First-principles data

- an extra Pt atom in organosilicate glass (SiCOH) with CH2 as a quarter of its bridges, charge -1, mean over cells' lowest sites: r²SCAN (remark: this method missed its lab check; the glass is a bond-switching model) nearest-neighbor distance of Pt 1.77 Å
- additional platinum atom in the amorphous Al2O3 matrix, charge +4, mean over cells' lowest sites: r²SCAN (remark: this method missed its lab check; a learned potential made the glass; charge or spin leaves the guest in some cells; an electronic state is unsure) nearest-neighbor distance of Pt 1.98 Å